We ran rev-vdW-DF2 on the decomposition of HCHO* to HCO* + H* over Ir(111) in the presence of coadsorbed cyclopentadienyl (Cp) at 1.9 nm⁻² (supercell area of 1.61 nm²) (remark: this method missed its lab check on clean surfaces' barriers; the layer has a lower arrangement that the search missed; the saddle is mainly another motion than the bond's breaking) and found that its activation barrier relative to the adsorbed reactant is 0.15 eV and its E_TS − E(separately adsorbed products) is 0.73 eV. We ran RPBE//rev-vdW-DF2 on the reaction Ru(tmm)(CO)3* → Ru(CH2C(CH)CH2)(CO)3* + H* on Ru(10-15) precovered with 8.9 O per nm² (1.69 nm² cell, tmm: trimethylenemethane) (remark: the layer rearranges into a higher form than its reference, and a lower one may exist; an adsorbed state may be short-lived; the layer has a lower arrangement that the search missed; the search may have missed a lower arrangement of the layer; the barrier may be too low, as DFT didn't follow the whole path) and found that its activation barrier relative to the adsorbed reactant is 1.36 eV. We ran optB88-vdW//rev-vdW-DF2 on the reaction AlCpCl* → Al(Cp)* + Cl* on Al-terminated NiAl(100) (remark: the same calculation in rev-vdW-DF2 missed its lab check; an adsorbate's ring lies on the surface, and has nearly left its metal) and found that its activation barrier relative to the adsorbed reactant is 0.44 eV. We ran RPBE//rev-vdW-DF2 on the reaction Mo(CH2CHCH2)Cp(CO)2* → Mo(CH2CHCH2)Cp(CO)* + CO* on Mo(321) precovered with 1.8 (Cp) per nm² (1.67 nm² cell) (remark: an adsorbate's ring lies on the surface, and has nearly left its metal; it may split as it lands) and found that its activation barrier relative to the adsorbed reactant is 0.36 eV. When the reaction SiH2I2* → SiHI2* + H* on Si-terminated tetragonal WSi2(112) precovered with 5.6 I per nm² (1.24 nm² cell) is calculated with optB88-vdW//rev-vdW-DF2 (remark: the same calculation in rev-vdW-DF2 missed its lab check on clean surfaces' barriers; the surface itself rearranges; the layer has a lower arrangement that the search missed; the barrier may be too high, as the path starts above the reactants' lowest state; the layer rearranges into a higher form than its reference, and a lower one may exist; may include a further rebuilding of the surface; a lower path, on which other bonds change too, may exist), the activation barrier relative to the adsorbed reactant is 2.45 eV. We ran rev-vdW-DF2 on PF* → F* + P* on Al/Ru-terminated RuAl(110) (remark: this method missed its lab check) and found that its activation barrier relative to the adsorbed reactant is 0.06 eV. When the reaction CH2C(O)CHCHCHCH* → CH2C(O)CHCHCHC* + H* on Pt(111) is calculated with RPBE//rev-vdW-DF2, the activation barrier relative to the adsorbed reactant is 1.10 eV. We ran optB88-vdW//rev-vdW-DF2 on the reaction CoCp2* → Co(Cp)* + (Cp)* on Co/Si-terminated CoSi(100) precovered with 20.5 Co per nm² (1.56 nm² cell) (remark: the same calculation in rev-vdW-DF2 missed its lab check on clean surfaces' barriers; it may split as it lands; the path may rise further; only an estimate, as no saddle converged) and found that its activation barrier relative to the adsorbed reactant is 1.09 eV. We ran optB88-vdW//rev-vdW-DF2 on the bond-breaking step that turns adsorbed SiCl2N(CH3)2 into adsorbed SiClN(CH3)2 plus chlorine adatom on Si/Ti-terminated Ti5Si3(0001) (remark: the same calculation in rev-vdW-DF2 missed its lab check; the program warned about an electronic state; the barrier may be too low, as DFT didn't follow the whole path) and found that its activation barrier relative to the adsorbed reactant is 0.92 eV. We ran r2SCAN+rVV10//rev-vdW-DF2 on the NiSi(010) surface step NiI2(ad) → NiI(ad) + I(ad) (Ni/Si-terminated, cell edges b < a < c) (remark: the same calculation in rev-vdW-DF2 missed its lab check) and found that its activation barrier relative to the adsorbed reactant is 0.08 eV. When the reaction HfH(NH2)CpCl* → HfH(NH2)Cl* + (Cp)* on Hf/N-terminated HfN(100) is calculated with r2SCAN+rVV10//rev-vdW-DF2 (remark: the same calculation in rev-vdW-DF2 missed its lab check), the activation barrier relative to the adsorbed reactant is 1.93 eV. When CH3CHC* → CH2CHC* + H*, Al/Cu-terminated θ-CuAl2(101) is calculated with rev-vdW-DF2 (remark: this method missed its lab check), the activation barrier relative to the adsorbed reactant is 1.38 eV. We ran rev-vdW-DF2 on the reaction TiBr4* → TiBr3* + Br* on Al-terminated γ-TiAl(110) precovered with 17.5 Al per nm² (supercell area of 1.37 nm²) (remark: this method missed its lab check on clean surfaces' barriers) and found that its activation barrier relative to the adsorbed reactant is 0.16 eV, its TS energy vs. gas-phase reactant is -1.54 eV and its coverage-induced shift of the transition-state energy from its clean-surface value, both relative to the gas phase is 0.47 eV. We ran r2SCAN+rVV10//rev-vdW-DF2 on the reaction Rh(CH2CHCHCH2)(Cp)* → Rh(CH2CHCCH2)(Cp)* + H* on Rh(211) precovered with 7.9 O per nm² (supercell area of 1.78 nm²) (remark: the same calculation in rev-vdW-DF2 missed its lab check on clean surfaces' barriers; the surface itself rearranges; the layer rearranges into a higher form than its reference, and a lower one may exist; the slab's lower magnetic state isn't used) and found that its activation barrier relative to the adsorbed reactant is 0.96 eV, its TS energy vs. gas-phase reactant is -1.36 eV and its coverage-induced shift of the transition-state energy from its clean-surface value, both relative to the gas phase is 2.01 eV. When Al(CH3)2Cl* → Al(CH3)Cl* + CH3* on the (111) face of Al3Sc, Al/Sc-terminated, with 8.6 CH3 nm⁻² preadsorbed (supercell area of 1.16 nm²) is calculated with RPBE//rev-vdW-DF2 (remark: the reactant is unbound in this method, so this means little), the activation barrier relative to the adsorbed reactant is 2.91 eV. When PF_ads → F_ads + P_ads on Mo5Si3(110), Si-terminated is calculated with rev-vdW-DF2 (remark: this method missed its lab check), the activation barrier relative to the adsorbed reactant is 0.18 eV. We ran optB88-vdW//rev-vdW-DF2 on the reaction Ni(tmeda)* → Ni(CH3N(CH2)CH2CH2N(CH3)CH3)* + H* on Al-terminated Ni2Al3(10-11) (tmeda: tetramethylethylenediamine) (remark: the same calculation in rev-vdW-DF2 missed its lab check) and found that its activation barrier relative to the adsorbed reactant is 1.44 eV. We ran RPBE//rev-vdW-DF2 on the reaction Ti(CH3)Cl3* → TiCl3* + CH3* on Al-terminated Al3Ti(110) precovered with 5.7 C2H5 per nm² (supercell area of 1.4 nm²) (remark: an adsorbed state may be short-lived; the program warned about an electronic state; the layer rearranges into a higher form than its reference, and a lower one may exist; a lower path may have been missed; only an estimate, as no saddle converged; the reactant is unbound in this method, so this means little) and found that its activation barrier relative to the adsorbed reactant is 2.95 eV. When the reaction N2* → 2 N* on Si-terminated NbSi2(10-12) precovered with 5.9 N per nm² (supercell area of 1.53 nm²) is calculated with rev-vdW-DF2 (remark: this method missed its lab check on clean surfaces' barriers; the surface itself rearranges; the layer rearranges into a lower form than its reference; counts from the reactant's rearranged layer), the activation barrier relative to the adsorbed reactant is 0.79 eV and the E_TS − E(separately adsorbed products) is 1.95 eV. When SiHCl3* scission to SiHCl2* + Cl* on Si-terminated NiSi2 (111) precovered by 8.7 Cl nm⁻² (supercell area of 1.15 nm²) is calculated with optB88-vdW//rev-vdW-DF2 (remark: the same calculation in rev-vdW-DF2 missed its lab check on clean surfaces' barriers; the surface itself rearranges; the barrier may be too high, as the path starts above the reactants' lowest state; the layer rearranges into a higher form than its reference, and a lower one may exist), the activation barrier relative to the adsorbed reactant is 2.92 eV. We ran optB88-vdW//rev-vdW-DF2 on the surface reaction cyclo[C(CH3)(SiCl)CHCHCHCH]* → cyclo[C(CH3)(Si)CHCHCHCH]* + Cl* over the Si-terminated (210) facet of HfSi (axes b < c < a) (remark: the same calculation in rev-vdW-DF2 missed its lab check) and found that its activation barrier relative to the adsorbed reactant is 0.24 eV. When dissociation of adsorbed SiH2Cl2 into SiHCl2* and H* on Si-terminated Mo3Si(110) bearing 3.7 N(CH3)2 per nm² (supercell area of 1.35 nm²) is calculated with RPBE//rev-vdW-DF2 (remark: the layer rearranges into a higher form than its reference, and a lower one may exist; the search may have missed a lower arrangement of the layer; the top lies below the separated reactants or products), the activation barrier relative to the adsorbed reactant is 0.44 eV, the E_TS − E(separately adsorbed products) is -0.13 eV, the TS energy vs. gas-phase reactant is 0.20 eV and the coverage-induced shift of the transition-state energy from its clean-surface value, both relative to the gas phase is 0.82 eV. When the reaction Ti(CH3NCH2)(N(CH3)2)2(Cp)* → Ti(N(CH3)2)2(Cp)* + CH3NCH2* on Si/Ti-terminated C54-TiSi2(131) (axes a < b < c) is calculated with RPBE//rev-vdW-DF2 (remark: a bond is so stretched that an adsorbate may be little more than its pieces; the barrier may be too low, as DFT didn't follow the whole path; an earlier saddle may be higher), the activation barrier relative to the adsorbed reactant is 0.37 eV. We ran optB88-vdW//rev-vdW-DF2 on hydrogen loss from adsorbed CH2OH (CH2OH* → CHOH* + H*) on the Mo/Si-terminated (110) slab of tetragonal MoSi2 (remark: the same calculation in rev-vdW-DF2 missed its lab check) and found that its activation barrier relative to the adsorbed reactant is 0.86 eV.